DFT results

At the TASK level, a Mo dopant on an In site (MoIn) in hexagonal InGaO₃ (substitution level 1/6) shows a M_tot per cell of 3.002 μ_B and a maximum site-projected spin moment of 2.671 μ_B.
According to PBEsol+DMFT, a neutral Co-site vacancy (VCo) (next to 1 Co and 7 Sn) in Co₃Sn₄ [R3̄m, rhombohedral] (28-site supercell) has a largest persistent d-electron local moment in the paramagnet of 0.515 μ_B and a maximum instantaneous local moment of a d shell of 1.474 μ_B.
According to GGA-PBEsol, a WCoGe(101̄0) slab [P6̄2m, hexagonal] (20.7 Å thick film) has a density of states within about 0.2 eV of the Fermi energy of 1.086 states/eV per atom, a spin polarisation near the Fermi level of -18.63 % and a maximum site-projected spin moment of 0.935 μ_B.
At the WC level, a Ru dopant on a Ge site (RuGe) in Heusler MnCo₂Ge (substitution level 1/8) shows a density of states within about 0.4 eV of the Fermi energy of 0.581 states/eV per atom, a spin polarisation near the Fermi level of 22.06 %, a M_tot per cell of 42.66 μ_B and a maximum site-projected spin moment of 2.941 μ_B.